First-principles data

Q: What does r2SCAN+U give for NbCoO4 in P-421m, #113?
A: The density is 5.83 g/cm^3 and the E_compound − E_competing phases is 65 meV atom⁻¹.

Experimentally, BaTa2O6 (hexagonal, P6/mmm) has a density of 7.65 g/cm³ (experimental density).
Task: estimate the r2SCAN result for BaTa2O6 in Fm-3m.
Answer: density 7.79 g/cm^3 and cohesive energy 7.10 eV atom⁻¹

Task: estimate the r2SCAN result for TiLiNaO3 in C2/m, #12.
Answer: density 3.51 g/cm^3, E_compound − E_competing phases 5 meV atom⁻¹ and cohesive energy 5.40 eV atom⁻¹

Task: estimate the r2SCAN+U result for Co2KF6 in P312, #149.
Answer: density 3.26 g/cm^3 and E_compound − E_competing phases 34 meV atom⁻¹

Q: What does PBE give for AgNa3O2 in Ibam, #72?
A: The density is 3.81 g/cm^3, the E_compound − E_competing phases is -27 meV atom⁻¹ and the cohesive energy is 3.04 eV atom⁻¹.

Q: What does r2SCAN give for Mn2CuSbO6 in R3, #146?
A: The density is 5.86 g/cm^3, the E_compound − E_competing phases is 93 meV atom⁻¹ and the cohesive energy is 4.58 eV atom⁻¹.

Q: What does r2SCAN give for Bi3AsO6 in R-3m, #166?
A: The density is 7.40 g/cm^3, the E_compound − E_competing phases is 49 meV atom⁻¹ and the cohesive energy is 3.94 eV atom⁻¹.

Q: What does PBE give for Sr2ZnWO6 in P21/c?
A: The density is 6.71 g/cm^3, the E_compound − E_competing phases is 14 meV atom⁻¹ and the cohesive energy is 5.60 eV atom⁻¹.

Task: estimate the r2SCAN+rVV10 result for C6P2O5 in C2, #5.
Answer: density 2.28 g/cm^3, E_compound − E_competing phases 78 meV atom⁻¹ and cohesive energy 6.29 eV atom⁻¹

In experiments on Na2GeO3 (Cmc21), the density is 3.31 g/cm³ (orthorhombic).
Q: What does r2SCAN give for Na2GeO3 in Cmc21, #36?
A: The density is 3.35 g/cm^3, the E_compound − E_competing phases is -60 meV atom⁻¹ and the cohesive energy is 4.37 eV atom⁻¹.

Experiment gives Sn2Na6Se7 (monoclinic) a density of 3.71 g/cm³ (single crystal, experimental density).
Task: estimate the r2SCAN+rVV10 result for Sn2Na6Se7 in C2/c, #15.
Answer: density 3.75 g/cm^3, E_compound − E_competing phases 17 meV atom⁻¹ and cohesive energy 3.19 eV atom⁻¹

Task: estimate the r2SCAN+U result for Mn7NaO12 in Im-3, #204.
Answer: density 5.07 g/cm^3, E_compound − E_competing phases 8 meV atom⁻¹ and DOS at EF 0.19 per eV per atom

Q: What does r2SCAN give for GaCoMnV in F-43m, #216?
A: The density is 7.93 g/cm^3, the E_compound − E_competing phases is 121 meV atom⁻¹, the cohesive energy is 4.06 eV atom⁻¹ and the DOS at EF is 0.44 per eV per atom.

In the lab, MnCa2O4 (I4/mmm) shows a density of 4.067 g/cm³ (K2NiF4 type, powder, 298 K, from measured lattice constants, X-ray density).
Task: estimate the r2SCAN+U+rVV10 result for MnCa2O4 in I4/mmm, #139.
Answer: density 4.14 g/cm^3 and E_compound − E_competing phases 7 meV atom⁻¹

Task: estimate the r2SCAN result for BiIn2Au2 in P-3m1, #164 (ISPIN = 1).
Answer: density 11.03 g/cm^3, cohesive energy 2.94 eV atom⁻¹ and DOS at EF 0.40 per eV per atom

Q: What does r2SCAN give for NiF4 in Cmce, #64 (ISPIN = 1)?
A: The density is 4.06 g/cm^3, the cohesive energy is 3.15 eV atom⁻¹ and the DOS at EF is 0.584 per eV per atom.